First-principles data

With optB88-vdW, we obtain for Ta₇NbN₈ (P-6m2) (remark: doubtful: it includes the strain energy of another functional's geometry) an enthalpy of mixing ΔH_mix from the P63/mmc end members NbN and TaN of -2.097 meV atom⁻¹.